Task: estimate the SCAN result for BaCa2Mg (space group Fm-3m).
Answer: density of states N(E) averaged over approximately E_F ± 0.2 eV 0.659 states/eV per atom

Task: estimate the DFT (PBEsol) result for Ag1 Sr2 (space group I4/mmm).
Answer: room-temperature resistivity 21.0 micro-ohm cm

Task: estimate the DFT-LDA result for 1T-hafnium disulfide (under 1.5 GPa).
Answer: volume per atom 20.0 A^3/atom

Q: What does LC-ωPBE give for O6 Ta1 Ti1 V1 (space group P4_2nm)?
A: The theoretical band-gap energy is 8.15 eV.

Task: estimate the r2SCAN meta-GGA result for Cl2 O4 Pb1 Sb2 Sr1 (space group Amm2).
Answer: theoretical minimum direct band gap 3.305 eV

Q: What does r2SCAN meta-GGA give for B2 potassium hydride (+1.2% isotropic strain within the (001) plane)?
A: The mass density is 1.703 g/cm3 and the strain along the (001) plane normal is 0.173 %.
Experimentally, unstrained KH (Fm-3m) has a density of 1470 kg/m³ (298 K).

Q: What does r2SCAN meta-GGA give for TaZrC (space group P3m1)?
A: The formation enthalpy is -0.67 eV/atom.

Task: estimate the DFT (PBEsol) result for Pt2 Si2 Ti1 Zr1 (space group P-4m2).
Answer: theoretical band-gap energy 1.01 eV

Q: What does HSE06 hybrid DFT give for C1 Mg2 Sc6 (space group Fm-3m) (remark: doubtful: it includes the strain energy of another functional's geometry)?
A: The formation enthalpy is -0.26 eV/atom.

Q: What does SevenNet-0 (machine-learned potential) give for As2 Ca3 P1 (space group P-62m) (-1.5% strain applied along the [0001] axis)?
A: The lowest optical phonon frequency at Γ (imaginary shown as negative) is 70.19 cm^-1.

Q: What does r2SCAN meta-GGA give for Co1 Hf2 N1 (space group Cmcm) (-0.8% strain applied along the [010] axis)?
A: The density of states N(E) averaged over approximately E_F ± 0.2 eV is 0.621 states/eV per atom, the E(ε) − E(0) is 0.643 meV atom⁻¹ and the uniaxial stress (tension positive) is -1.975 GPa.

Q: What does r2SCAN meta-GGA give for Co3 Rh1 Si8 (space group P422)?
A: The formation enthalpy is -0.24 eV/atom.

Task: estimate the TM result for Be1 Hg3 S2 Se2 (space group Fmm2) (under biaxial strain of +2% in the (001) plane, other dimensions fixed).
Answer: E(ε) − E(0) 7.144 meV atom⁻¹ and average in-plane stress (tensile positive) 2.333 GPa

Q: What does HSEsol give for Cd6 Co2 Ni3 Rh1 (space group Immm)?
A: The theoretical band-gap energy is 0.00 eV.

Q: What does OFR2 give for Ir4 La2 Nb3 Ta1 (space group C222)?
A: The volume per atom is 20.9 A^3/atom.

Q: What does r2SCAN meta-GGA give for Ba2 Cd1 Cu1 (space group R3m)?
A: The volume per atom is 41.3 A^3/atom.